Simulation summary

wurtzite-stannite HgCu2GeS4 (Pmn2_1, orthorhombic), 300 K
functional: DFT-r2SCAN
phonon thermal conductivity (κph): 1.7 W/m-K
isotopically pure lattice thermal conductivity: 1.7 W/m-K
κL at 100 nm grain size: 0.92 W/m-K
lattice thermal diffusivity αL: 0.89 mm²/s
volumetric specific heat at constant volume: 1.90 MJ/(m³ K)
specific-heat-weighted anharmonic phonon linewidth in percent of frequency: 3.3

RhNiTeO6 (P4_2nm, tetragonal)
functional: PBEsol+U
k²_max (thickness-shear mode): 1.4 %
highest e31,f under substrate clamping: 0.64 C/m²
maximum harvesting FOM (e31,f)²/(ε_0ε_r): 2.5 GPa

Sc3MoO6 (R-3), at 300 K
functional: r²SCAN+U
median mean free path (MFP) of heat-conducting phonons: 64 nm
median vg (heat carriers): 3.8 km/s
median heat-carrier lifetime: 15 ps

Ga2CuAsS2 (I-4m2, tetragonal)
functional: DFT-r2SCAN
static εr: 12.1

In3BiS4 (Cc, monoclinic), holes
functional: HSE06 + SOC
600 K Seebeck coefficient when doped to 1e+18 carriers per cubic centimeter: 663 μV K⁻¹
600 K Seebeck coefficient when doped to 1e+19 carriers per cubic centimeter: 465 μV K⁻¹
600 K Seebeck coefficient when doped to 1e+20 carriers per cubic centimeter: 273 μV K⁻¹
600 K Seebeck coefficient when doped to 1e+21 carriers per cubic centimeter: 95 μV K⁻¹

Nb3Se4 (P63/m), at 600 K
functional: DFT-r2SCAN
frequency at 50% cumulative lattice thermal conductivity: 55 cm-1
frequency at 90% cumulative lattice thermal conductivity: 133 cm-1

LuAsSe (Pnma, orthorhombic)
functional: r²SCAN + SOC
remark: The undoped crystal's own electrons and holes change the coefficient by 10 μV/K or more up to 10¹⁹ per cm³ at 300 K, up to 10²⁰ at 600 K and up to 10²⁰ at 900 K, and the second set's often at heavier doping and lower temperature too. Those values, of which some even have their sign reversed, hang on the gap, and on giving electrons and holes the same relaxation time. r2SCAN usually makes a gap too narrow
undoped Seebeck coefficient at 300 K: -40 μV K⁻¹
undoped Seebeck coefficient at 600 K: -79 μV K⁻¹
undoped Seebeck coefficient at 900 K: -107 μV K⁻¹

β-tin(II) fluoride (P2_12_12_1, orthorhombic), holes
functional: r²SCAN + SOC
300 K Seebeck coefficient when doped to 1e+18 carriers per cubic centimeter: 546 μV K⁻¹
300 K Seebeck coefficient when doped to 1e+19 carriers per cubic centimeter: 349 μV K⁻¹
300 K Seebeck coefficient when doped to 1e+20 carriers per cubic centimeter: 165 μV K⁻¹
300 K Seebeck coefficient when doped to 1e+21 carriers per cubic centimeter: 51 μV K⁻¹

Ni4MgO8 (R-3m, rhombohedral)
functional: r²SCAN+U
phonon free energy at 50 K: 83 meV/atom
phonon free energy at 100 K: 82 meV/atom
phonon free energy at 200 K: 77 meV/atom
phonon free energy at 298 K: 67 meV/atom
phonon free energy at 600 K: 3 meV/atom
phonon free energy at 1000 K: -137 meV/atom

Bi2ZnPdO6 (R3)
functional: DFT-r2SCAN
powder d_eff: 33.0 pm/V
maximum SHG coefficient d for parallel pump and harmonic polarizations: 43.9 pm/V
Miller's delta: 0.080 pm/V

InAgF4 (P2_1/c, monoclinic), holes
functional: r²SCAN + SOC
remark: The undoped crystal's own electrons and holes change the coefficient by 10 μV/K or more up to 10¹⁸ per cm³ at 900 K, and the second set's often at heavier doping and lower temperature too. Those values hang on the gap, and on giving electrons and holes the same relaxation time. r2SCAN usually makes a gap too narrow. HSE06 gives these bands a gap of 2.61 eV; The holes are so heavy that they may hop rather than move in bands, which the calculation assumes
300 K Seebeck coefficient when doped to 1e+18 carriers per cubic centimeter: 712 μV K⁻¹
300 K Seebeck coefficient when doped to 1e+19 carriers per cubic centimeter: 514 μV K⁻¹
300 K Seebeck coefficient when doped to 1e+20 carriers per cubic centimeter: 317 μV K⁻¹
300 K Seebeck coefficient when doped to 1e+21 carriers per cubic centimeter: 129 μV K⁻¹

Ti4Sr3BaO12 (I4mm, tetragonal), electrons
functional: HSE06 + SOC
300 K Seebeck coefficient when doped to 1e+18 carriers per cubic centimeter: -504 μV K⁻¹
300 K Seebeck coefficient when doped to 1e+19 carriers per cubic centimeter: -309 μV K⁻¹
300 K Seebeck coefficient when doped to 1e+20 carriers per cubic centimeter: -136 μV K⁻¹
300 K Seebeck coefficient when doped to 1e+21 carriers per cubic centimeter: -58 μV K⁻¹

RbPrS2 (R-3m), at 300 K
functional: r²SCAN+rVV10
phonon thermal conductivity (κph): 3.7 W/m-K
isotopically pure lattice thermal conductivity: 3.7 W/m-K
κL at 100 nm grain size: 2.7 W/m-K
lattice thermal diffusivity αL: 2.8 mm²/s
volumetric specific heat at constant volume: 1.33 MJ/(m³ K)
specific-heat-weighted anharmonic phonon linewidth in percent of frequency: 1.9

MnCsAs (P4/nmm, tetragonal)
functional: r²SCAN+rVV10
remark: without LO-TO splitting
highest optical phonon frequency at Γ: 224 cm-1

MgBaSe2 (Pnma, orthorhombic)
functional: r²SCAN+rVV10
mean Ba on-site force constant: 72 N/m
mean Mg on-site force constant: 72 N/m
mean Se on-site force constant: 81 N/m

SrCaAl2Si2N6 (P1)
functional: DFT-r2SCAN
remark: signs depend on the cell's orientation
piezoelectric matrix element d11 (strain-charge form): 0.8 pC/N
piezoelectric matrix element d12 (strain-charge form): -1.1 pC/N
piezoelectric matrix element d13 (strain-charge form): -0.8 pC/N
piezoelectric matrix element d14 (strain-charge form): 0.7 pC/N
piezoelectric matrix element d15 (strain-charge form): 1.7 pC/N
piezoelectric matrix element d16 (strain-charge form): -0.2 pC/N